At the r2SCAN level, an O atom (neighbours Ga at 1.89 Å (which has 4 O), Zn at 2.01 Å (4 O), Zn at 2.11 Å (4 O), In at 2.17 Å (5 O); 2.4 Å from the defect) at an O vacancy holding one H (charge +1; as H on metal; the missing O was bonded to 2 In and 1 Zn; nearest metals In at 2.1 Å, In at 2.1 Å, Zn at 2.3 Å, Ga at 2.9 Å and Zn at 3.1 Å) in a-InGaZnO4 (remark: such values missed their lab check; a learned potential made the glass; the structure isn't a minimum in HSE06) shows an oxygen-17 quadrupolar coupling C_Q of -1.51 MHz and an asymmetry parameter η of the electric field gradient tensor of 0.73.